{"compound": "amorphous multicomponent oxide with In, Ga and Zn cations in a mole ratio of 5:1:6", "system": "In atom (bonded to 6 O; 2.62 Å from the defect) at interstitial H (charge -1; as a hydroxyl; nearest metals Zn at 2.4 Å, Zn at 2.4 Å, In at 2.6 Å, In at 2.7 Å and Ga at 3.1 Å)", "method": "r2SCAN", "remark": "not checked against measurements; a learned potential made the glass; it may ionize in a larger cell; metals trap two of the electrons, and in HSE06 such forms are almost never as stable as charge +1; without the cell's charged background, about 0.2 eV higher per unit of positive charge; with the core hole its sign may differ", "initial-state In 1s core-level shift (CLS) from the mean In binding energy in the defect-free film [eV]": 0.02, "initial-state ΔBE(In 1s) vs. the same atom without the defect [eV]": -0.14}
{"compound": "amorphous In-Ga-O with In:Ga = 3:1", "system": "In atom (neighbours O at 2.02, 2.05, 2.14, 2.24 and 2.28 Å; nearest metal In at 3.13 Å), defect-free, quenched sample 8", "method": "r2SCAN", "remark": "not checked against measurements; a learned potential made the glass", "initial-state In 1s core-level shift (CLS) from the mean In binding energy in the defect-free film [eV]": 0.20}
{"compound": "amorphous In-Ga-Zn oxide (In:Ga:Zn = 5:1:3)", "system": "In atom (bonded to 5 O; 2.81 Å from the defect) at interstitial H (charge -1; as a hydroxyl; nearest metals Zn at 2.5 Å, Zn at 2.8 Å, In at 2.8 Å, In at 2.8 Å and Zn at 2.8 Å)", "method": "r2SCAN", "remark": "not checked against measurements; a learned potential made the glass; it may ionize in a larger cell; metals trap two of the electrons, and in HSE06 such forms are almost never as stable as charge +1; includes a lasting rearrangement of the glass; without the cell's charged background, about 0.2 eV higher per unit of positive charge; with the core hole its sign may differ", "initial-state In 1s core-level shift (CLS) from the mean In binding energy in the defect-free film [eV]": 0.04, "initial-state ΔBE(In 1s) vs. the same atom without the defect [eV]": 0.27}
{"compound": "amorphous multicomponent oxide with In, Ga and Zn cations in a mole ratio of 2:3:1", "system": "In atom (bonded to 4 O and 1 H; to 4 O without the defect; 2.40 Å from the defect) at an O vacancy holding one H (charge +1; as H on metal; the missing O was bonded to 3 In; nearest metals In at 2.0 Å, In at 2.1 Å, In at 2.4 Å, Ga at 3.1 Å and Zn at 3.3 Å)", "method": "r2SCAN", "remark": "not checked against measurements; a learned potential made the glass; without the cell's charged background, about 0.2 eV higher per unit of positive charge; with the core hole its sign may differ", "initial-state In 1s core-level shift (CLS) from the mean In binding energy in the defect-free film [eV]": 0.45, "initial-state ΔBE(In 1s) vs. the same atom without the defect [eV]": 0.72}
{"compound": "amorphous multicomponent oxide with In, Ga and Zn cations in a mole ratio of 2:1:3", "system": "In atom (bonded to 6 O; to 5 O without the defect; 2.54 Å from the defect) at interstitial H (charge -1; as a hydroxyl; nearest metals Zn at 2.1 Å, Zn at 2.3 Å, Zn at 2.4 Å, In at 2.5 Å and In at 2.7 Å)", "method": "r2SCAN", "remark": "not checked against measurements; a learned potential made the glass; the structure isn't a minimum in HSE06; metals trap two of the electrons, and in HSE06 such forms are almost never as stable as charge +1; includes a lasting rearrangement of the glass; without the cell's charged background, about 0.2 eV higher per unit of positive charge; with the core hole its sign may differ", "initial-state In 1s core-level shift (CLS) from the mean In binding energy in the defect-free film [eV]": 0.13, "initial-state ΔBE(In 1s) vs. the same atom without the defect [eV]": 0.10}
{"compound": "amorphous multicomponent oxide with In, Ga and Zn cations in a mole ratio of 3:2:1", "system": "In atom (with a share of the trapped electrons; neighbours O at 2.17, 2.19, 2.19 and 2.36 Å; nearest metal In at 2.88 Å; 2.01 Å from the defect) at an O vacancy holding one H (charge -1; as H on metal; the missing O was bonded to 3 In; nearest metals In at 1.9 Å, In at 2.0 Å, In at 2.4 Å, In at 3.0 Å and Ga at 3.5 Å)", "method": "r2SCAN", "remark": "not checked against measurements; a learned potential made the glass; metals trap two of the electrons, and in HSE06 such forms are almost never as stable as charge +1; without the cell's charged background, about 0.2 eV higher per unit of positive charge; with the core hole its sign may differ", "initial-state In 1s core-level shift (CLS) from the mean In binding energy in the defect-free film [eV]": 0.36, "initial-state ΔBE(In 1s) vs. the same atom without the defect [eV]": 0.52}
{"compound": "amorphous In-Ga-O with In:Ga = 2:1", "system": "In atom (bonded to 5 O; to 6 O without the defect; 2.18 Å from the defect) at an O vacancy with one H 2.8 Å away (charge -1; as H on metal; the missing O was bonded to 2 In and 2 Ga; the metals nearest to the vacant site are In at 1.8 Å, Ga at 1.9 Å, In at 2.2 Å, Ga at 2.5 Å and Ga at 3.6 Å)", "method": "r2SCAN", "remark": "not checked against measurements; a learned potential made the glass; metals trap two of the electrons, and in HSE06 such forms are almost never as stable as charge +1; includes a lasting rearrangement of the glass; without the cell's charged background, about 0.2 eV higher per unit of positive charge; with the core hole its sign may differ", "initial-state In 1s core-level shift (CLS) from the mean In binding energy in the defect-free film [eV]": -0.06, "initial-state ΔBE(In 1s) vs. the same atom without the defect [eV]": 0.10}
{"compound": "amorphous multicomponent oxide with In, Ga and Zn cations in a mole ratio of 3:1:1", "system": "In atom (with a share of the trapped electrons; neighbours O at 2.09, 2.12 and 2.22 Å; nearest metal Ga at 2.74 Å; 1.74 Å from the defect) at an O vacancy with one H 3.6 Å away (charge -1; as H on metal; the missing O was bonded to 3 In; the metals nearest to the vacant site are Ga at 1.7 Å, In at 1.7 Å, In at 2.3 Å, In at 3.1 Å and In at 3.1 Å)", "method": "r2SCAN", "remark": "not checked against measurements; a learned potential made the glass; it may ionize in a larger cell; metals trap two of the electrons, and in HSE06 such forms are almost never as stable as charge +1; without the cell's charged background, about 0.2 eV higher per unit of positive charge; with the core hole its sign may differ", "initial-state In 1s core-level shift (CLS) from the mean In binding energy in the defect-free film [eV]": 0.18, "initial-state ΔBE(In 1s) vs. the same atom without the defect [eV]": 0.15}
{"compound": "amorphous In-Zn oxide (In:Zn = 5:1)", "system": "In atom (bonded to 5 O; 3.92 Å from the defect) at interstitial H (charge -1; as a hydroxyl; nearest metals In at 2.5 Å, In at 2.5 Å, In at 2.6 Å, In at 2.9 Å and In at 2.9 Å)", "method": "r2SCAN", "remark": "not checked against measurements; a learned potential made the glass; the structure isn't a minimum in HSE06; it may ionize in a larger cell; metals trap two of the electrons, and in HSE06 such forms are almost never as stable as charge +1; includes a lasting rearrangement of the glass; without the cell's charged background, about 0.2 eV higher per unit of positive charge; with the core hole its sign may differ", "initial-state In 1s core-level shift (CLS) from the mean In binding energy in the defect-free film [eV]": 0.40, "initial-state ΔBE(In 1s) vs. the same atom without the defect [eV]": 0.18}
{"compound": "amorphous In-Zn-O with In:Zn = 1:1", "system": "In atom (bonded to 5 O; 2.99 Å from the defect) at an O vacancy with one H 2.2 Å away (charge -1; as H on metal; the missing O was bonded to 2 In and 1 Zn; the metals nearest to the vacant site are Zn at 1.7 Å, In at 1.7 Å, In at 1.9 Å, Zn at 3.1 Å and Zn at 3.5 Å)", "method": "r2SCAN", "remark": "not checked against measurements; a learned potential made the glass; it may ionize in a larger cell; metals trap two of the electrons, and in HSE06 such forms are almost never as stable as charge +1; without the cell's charged background, about 0.2 eV higher per unit of positive charge; with the core hole its sign may differ", "initial-state In 1s core-level shift (CLS) from the mean In binding energy in the defect-free film [eV]": -0.12, "initial-state ΔBE(In 1s) vs. the same atom without the defect [eV]": 0.02}
{"compound": "amorphous In-Zn-O with In:Zn = 1:2", "system": "In atom (bonded to 5 O; 3.99 Å from the defect) at an O vacancy with two H 4.1 and 4.2 Å away (charge 0; as two H on metals; the missing O was bonded to 4 In; the metals nearest to the vacant site are In at 2.3 Å, In at 2.6 Å, In at 2.6 Å, In at 2.8 Å and Zn at 3.0 Å)", "method": "r2SCAN", "remark": "not checked against measurements; a learned potential made the glass; with the core hole its sign may differ", "initial-state In 1s core-level shift (CLS) from the mean In binding energy in the defect-free film [eV]": -0.04, "initial-state ΔBE(In 1s) vs. the same atom without the defect [eV]": -0.17}
{"compound": "amorphous In-Zn-O with In:Zn = 1:5", "system": "In atom (neighbours O at 2.13, 2.14, 2.15, 2.16, 2.21 and 2.29 Å; nearest metal Zn at 3.04 Å), defect-free, quenched sample 5", "method": "r2SCAN", "remark": "not checked against measurements; a learned potential made the glass", "initial-state In 1s core-level shift (CLS) from the mean In binding energy in the defect-free film [eV]": -0.42}